First-principles data

When an O atom (bonded to 1 In and 2 Ga; 3.12 Å from the defect) at interstitial H (charge -1; as H on metal; nearest metals In at 1.8 Å, Zn at 2.0 Å, Ga at 2.9 Å, Ga at 3.0 Å and Ga at 3.2 Å) in InGaZnO$_4$ (amorphous) is calculated with DFT (r2SCAN) (remark: such values missed their lab check; a learned potential made the glass; usually not the lowest form at this charge; includes a lasting rearrangement of the glass), the quadrupole coupling C_Q of ¹⁷O is 5.88 MHz and the field-gradient asymmetry η is 0.65.